Computed values

r²SCAN+rVV10 predicts that wurtzite GaN with Er on 4.17% of the cation sites (stress-free, one quasi-random Ga46Er2N48 cell, single domain) (remark: not checked against measurements) has a piezoelectric constant e33 of 0.89 C m⁻², a piezoelectric constant e31 of -0.46 C m⁻², a piezoelectric constant e15 of -0.32 C m⁻² and a thin-film piezoelectric stress constant e31,f (clamped) of -0.71 C m⁻².
CCSD(T)//ωB97X-D3(BJ) gives the gas-phase ion-pair formation e⁻ + RuBr(CO)3 → RuBr(CO)2⁻ + CO⁺ + e⁻ (remark: not checked against measurements) a thermochemical threshold at 0 K of 12.26 eV.
binary-encounter-Bethe (BEB) theory on Hartree-Fock orbitals with an ωB97M-V threshold gives gaseous SnF(dmamp) (name: (1-dimethylamino-2-methyl-2-propoxo)fluorotin) (remark: not checked against measurements) a peak value of the total electron ionisation cross-section Q_ion of 22.6 Å² and an energy of the electron-impact ionisation cross-section maximum of 80 eV.
HSE06 (relaxed in HSE06) gives a substitutional chlorine impurity (Cl_O) in amorphous In-Ga-Zn-O of composition In:Ga:Zn = 3:1:1 (O site with initial bond lengths O–Zn = 1.96, 2.06, 2.14 Å and O–In = 2.08 Å) (remark: a learned potential made the glass; not checked against measurements; one site in one model; the ion has left its site, so it's more like an interstitial near a neutral vacancy) a (+1/-1) CTL below the CBM of -0.84 eV.
ωB97M-V/C-PCM//B3LYP-D4 predicts that the cleavage of the Si–N bond by H3PO4 in water for the Si(CH2SiH3)(OH)2-NHSiH3 cluster model of SiCN (3 additional explicit H₂O, etchant at 1 mol L⁻¹, associative reaction path) (remark: this method missed its lab check; the change with temperature is unreliable; ωB97M-V's Si-N barriers are far below those from measured etch rates) has a decadic logarithm of the Eyring–Polanyi rate per bond in s⁻¹ at 80 °C with etchant at 1 mol dm⁻³ of 4.7 and a decadic logarithm of the Eyring–Polanyi rate per bond in s⁻¹ at 160 °C with etchant at 1 mol dm⁻³ of 4.1.
rev-vdW-DF2//r²SCAN+rVV10 gives the reaction O-H* + MoOF4 → O-MoOF3* + HF at a full inhibitor layer of (dimethylamino)trimethylsilane (bound by SiMe3(NMe2) + H* → SiC3H9* + C2H7N; 2.8 per nm²) on amorphous SiO2 surface with an OH density of 4.1 nm⁻² (surface cell area 1.45 nm²) (remark: not checked against measurements; one patch of a glass that a learned potential made; the slab has a lower form) a ΔE_rxn (separated reactants → adsorbed products) of 0.40 eV and an overall reaction energy, separated reactants to separated products of 0.39 eV.
RPBE//rev-vdW-DF2 predicts that the loss of one H atom from adsorbed CH3CNHCH2 to the Ir(111) surface, leaving CH3CNHCH* and H* (remark: not checked against measurements) has a ΔE_rxn (species adsorbed separately) of -0.11 eV.
LAK on r²SCAN geometries gives an O atom (bonded to 1 In and 2 Ga; 3.26 Å from the defect) at interstitial H (charge -1; as a hydroxyl; nearest metals Ga at 2.4 Å, Zn at 2.5 Å, Zn at 2.5 Å, In at 2.6 Å and In at 3.1 Å) in reduced-density amorphous InGaZnO4 (ρ = 5.24 g cm⁻³) (remark: such values missed their lab check; a learned potential made the glass; metals trap two of the electrons, and in HSE06 such forms are almost never as stable as charge +1; includes a lasting rearrangement of the glass) a ¹⁷O NMR quadrupolar coupling parameter C_Q of 5.17 MHz.
RPBE//rev-vdW-DF2 predicts that the reaction Nb(N(CH3)2)* + H* → Nb* + HN(CH3)2* on Si-terminated NbSi2(10-12) has a ΔE‡ from the separately adsorbed reactants of 1.96 eV.
r²SCAN on r²SCAN+rVV10 geometries gives an O atom (bonded to Ru; one of 3 alike) of intact adsorbed RuO4 on fluorinated monoclinic HfO2(-111) surface (18.3 F/nm²) (adsorbate coverage of 0.76 per nm²) (remark: the surface is metastable, as it has a lower form; a bond of the surface opens) a ground-state q_Bader(O) of -0.49 e and a range of initial-state O 1s core-level shifts among like atoms (max − min) of 0.07 eV.
r²SCAN ΔSCF on r²SCAN+rVV10 geometries predicts that a C atom (bonded to 2 F and C, and to Cu of the surface; one of 2 alike) of intact adsorbed hexafluorobutadiene on Cu(111) (clean surface) (adsorbate coverage of 1.14 per nm²) (remark: its lab check passed, but had no case like this) has a C 1s core-level binding energy relative to EF (calibrated against one experimental peak) of 287.50 eV.
PBE0-D3(BJ)/SMD//B3LYP-D4 gives the aqueous cleavage of the Si-O bond of Si(CH(CH3)2)(OH)2-OSiH3 (a cluster model of a low-k film or a silane's monolayer) by acid hydrolysis with H3O⁺ (3 further explicit waters, etchant at 1 mol/L, associative path) (remark: this method missed its lab check; probably too high, as the hydronium must stay beside the bond) a ΔG‡(25 °C, largest rise from reactants or any earlier minimum) of 96.5 kJ/mol and a decadic logarithm of the Eyring–Polanyi rate per bond in s⁻¹ at 25 °C with etchant at 1 mol dm⁻³ of -4.1.
B2GP-PLYP-D3(BJ)//ωB97X-D3(BJ) gives gaseous O2CH (name: the neutral radical of the formato ligand) (remark: not checked against measurements) a vertical ionization potential of 12.00 eV, an adiabatic IE with rearrangement upon ionization of 7.35 eV, a VEA of 3.31 eV and an anion vertical detachment energy of 3.87 eV.
DFT-r2SCAN gives K_i in monoclinic HZO (Pc, #7) (ordered alloy, at the energy minimum of the migration path) (remark: a rival form or path lies close; not checked against measurements) a min eig(Pij), elastic dipole tensor, q = +1, EF − E_VBM = 0 (positive for expansion) of 15.3 eV, an intermediate principal value of the force dipole tensor (elastic dipole, positive for dilation of the crystal) in the +1 charge state, EF at the valence band top of 26.3 eV and a maximum eigenvalue of the elastic dipole tensor Pij for q = +1 and EF = E_VBM (positive = expansive) of 34.0 eV.
PBE0-D3(BJ) predicts that gaseous Ge(SiH3)4 has a dipole moment of 0.00 D, a highest occupied molecular orbital (HOMO) energy of -7.87 eV, a calculated H-L gap of 7.40 eV, a zero point energy of 261.4 kJ/mol, a molar entropy under standard conditions of pressure, 298 K of 455 J/(mol K) and a harmonic wavenumber of the most intense infrared absorption of 851 1/cm.
r²SCAN + T-matrix and Boltzmann transport predicts that P on Al's site in alpha-Al2O3 (R-3c) (charge +2, no free-carrier scattering, 1e20 defects/cm³, averaged over directions) (remark: this method missed its lab check on dopants that give free carriers; the defect's scattering is probably a little low) has a kL (T = 300 K, boundary scattering length 20 nm) of 11.7 W/m·K, a kL (T = 300 K, boundary scattering length 100 nm) of 19.6 W/m·K and a kL (T = 300 K, boundary scattering length 1000 nm) of 29.4 W/m·K.
LC-ωPBE-D3(BJ)/SMD//B3LYP-D4 predicts that the aqueous cleavage of the Si-Si bond of SiH2(SiH3)-SiH3 (a cluster model of silicon) by water (helped by H3PO4) (3 further explicit waters, etchant at 1 mol/L, direct path with no adduct) (remark: this method missed its lab check) has a ΔG‡(25 °C, largest rise from reactants or any earlier minimum) of 149.8 kJ/mol and a decadic logarithm of the Eyring–Polanyi rate per bond in s⁻¹ at 25 °C with etchant at 1 mol dm⁻³ of -13.4.
HSE06 + Boltzmann transport with a constant relaxation time predicts that orthorhombic hafnium diphosphide (Pnma, #62) (crystal structure from r2SCAN, cell edges b, a, c in order of increasing length) (remark: the same calculation in r2SCAN missed its lab check on Hall coefficients for a constant mean free path; the mean Hall coefficient's sign depends on the scattering that is assumed; so anisotropic that a polycrystal's value can lie far from the mean) has an ordinary Hall coefficient R0 at 295 K in a weak field parallel to a (negative for electron-like carriers) of 37.1 ×10⁻¹⁰ m³/C, a low-field ordinary Hall constant at 295 K for a field applied along the b direction (positive if hole-like) of -18.7 ×10⁻¹⁰ m³/C, an ordinary weak-field Hall coefficient at 295 K with the field along the c axis (negative for electron-like carriers) of 13.6 ×10⁻¹⁰ m³/C and a direction-averaged ordinary low-field Hall coefficient RH at 295 K (negative for electrons) of 10.7 ×10⁻¹⁰ m³/C.
optB88-vdW//rev-vdW-DF2 gives B-covered Co(0001) surface (atomic B adlayer) (supercell area of 0.85 nm²) (remark: not checked against measurements) a mean energy of formation per adsorbate from BH3(g) and H2(g) at 1.2 per nm² of -0.33 eV.
B2GP-PLYP-D3(BJ)//ωB97X-D3(BJ) predicts that the dissociation of gas-phase XeF2 on electron capture into neutral F and a loose fragment complex of overall formula XeF⁻ (remark: not checked against measurements) has a thermochemical threshold at 0 K of -1.15 eV.
DFT-r2SCAN predicts that a Zn atom (bonded to 4 O at 1.87 to 1.97 Å) in a-Ga-Zn-O (cation ratio Ga:Zn = 1:1) (pristine, quenched model 1) (remark: such values missed their lab check; a learned potential made the glass) has a ⁶⁷Zn quadrupole coupling constant (C_Q) of -18.8 MHz and a quadrupolar asymmetry of 0.23.
DFT-HSE06 gives fluorine substituting for oxygen in amorphous indium zinc oxide with In:Zn = 1:3 (EF = EC, relative to ½F2 and ½O2, O site with Zn neighbors at 1.96, 1.96, 2.00 and 2.05 Å in the pristine host) (remark: a learned potential made the glass; not checked against measurements; one site in one model) an energy of formation for charge state +1 of -0.96 eV.
HSE06 on r²SCAN geometries predicts that an In atom (bonded to 6 O; 2.87 Å from the defect) at interstitial H (charge +1; as a hydroxyl; nearest metals In at 2.6 Å, Ga at 2.6 Å, In at 2.6 Å, Ga at 2.6 Å and In at 2.9 Å) in a-InGaZnO (In:Ga:Zn = 2:1:1) (remark: such values missed their lab check, which had only other elements; a learned potential made the glass; includes a lasting rearrangement of the glass) has a nuclear quadrupole interaction constant C_Q(¹¹⁵In) of -163 MHz.
DFT (LDA) gives wz-GaN:Li,Zr with 2.08% Li and 4.17% Zr as percentages of all cation sites (fully relaxed, single Ga45Zr2LiN48 SQS, single domain) (remark: the same calculation in r2SCAN+rVV10 missed its lab check) a d33 of 3.8 pm/V, a d31 of -1.9 pm/V, a d15 of -3.6 pm/V and a thin-film piezoelectric coefficient d33,f along c, substrate-clamped of 2.74 pm/V.
PBE0-D3(BJ)//ωB97X-D3(BJ) gives the gas-phase dissociative ionization e⁻ + CrO2Me2 → CrO2Me + CH3⁺ + 2 e⁻ (remark: not checked against measurements; the double hybrid and the other functionals disagree) a thermochemical threshold at 0 K of 12.22 eV.
ωB97M-V//ωB97X-D3(BJ) predicts that the gas-phase ion-pair formation e⁻ + Sn(CH2SiMe3)Cl3 → Sn(CH2SiMe3)Cl2⁺ + Cl⁻ + e⁻ (remark: not checked against measurements) has a thermochemical threshold at 0 K of 7.50 eV.
r²SCAN+rVV10 gives the reaction PH3(g) + H* → PH2* + H2(g) (exchange with a surface group; the two bonds swap partners) at a surface Si atom on H-covered Si(001)-2×1, strained by +3.0% in its plane (2.51 nm² supercell) (remark: not checked against measurements) a ΔE_ads before reaction (negative if bound) of -0.24 eV, a reaction energy ΔE, separated reactants → separated products of -0.27 eV, an energy of the adsorbed products relative to the separated reactants, before desorption of -0.29 eV and a desorption energy of the volatile product of 0.02 eV.
a collision-limit estimate on r²SCAN-D4//PBE0-D3(BJ) gives the gas-phase reaction SeH(iBu) → SeH + iBu (remark: not checked against measurements) an upper-limit estimate of log10(k∞ / s⁻¹) at T = 200 °C of -9.0, an upper-limit estimate of log10(k∞ / s⁻¹) at T = 300 °C of -4.3 and an upper-limit estimate of log10(k∞ / s⁻¹) at T = 400 °C of -0.9.
RPBE ΔSCF on r²SCAN+rVV10 geometries predicts that a surface Mo atom (bonded to 10 Mo, and to 3 C of the adsorbate; 0.1 Å above the adsorbate-free surface's top heavy atom) beside intact adsorbed acetylacetone (enol) on Mo(110) (clean surface) (adsorbate coverage of 0.89 per nm²) (remark: its lab check passed, but had no case like this) has a Mo 3d5/2 core-level binding energy relative to EF (calibrated against one experimental peak) of 227.79 eV and a ΔEB(Mo 3d5/2) relative to the substrate line of -0.11 eV.
r²SCAN+rVV10//rev-vdW-DF2 predicts that adsorbed cyclo[CCHCHCHCHCH] on the Al-terminated RuAl(100) surface (remark: the same calculation in rev-vdW-DF2 missed its lab check) has a formation energy relative to CH4(g) and H2(g) of 7.11 eV.
HSE06 + one-dimensional multiphonon theory gives a vacancy of O in β-Ga2O3 (C2/m) (on the O site with 3 Ga neighbours at a mean 1.91 Å, net spin 1 μB at charge +1 and 0 μB at charge 0, in a metastable form at charge 0) (remark: one charge is never the lowest (negative U); from an extrapolated curve; near or past the s-wave limit, so it only shows fast capture; such values missed their lab check badly, and real capture can be far faster) an electron capture cross-section σn at 300 K via direct multiphonon emission, defect charge q = +1 before capture of 1.8e-12 cm², an electron capture cross-section σn at 150 K via direct multiphonon emission, defect charge q = +1 before capture of 3.4e-12 cm², an electron capture cross-section σn at 450 K via direct multiphonon emission, defect charge q = +1 before capture of 1.2e-12 cm², a Cn (300 K, direct multiphonon capture, defect charge q = +1 before capture) of 4.1e-05 cm³/s and an apparent activation energy for thermally activated electron capture, from σn(T) near 300 K, capture at charge +1 of -0.02 eV.
ωB97M-V//r²SCAN+rVV10 gives the reaction Li* + F* + HNMe2(g) → Li vacancy + Li(NMe2)(g) + HF(g) at a top Li atom (originally bonded to 5 F) on LiF(100) slab (1.18 nm² supercell) (remark: r2SCAN+rVV10 missed its lab check on which materials etch) an overall reaction energy per removed atom of 5.80 eV.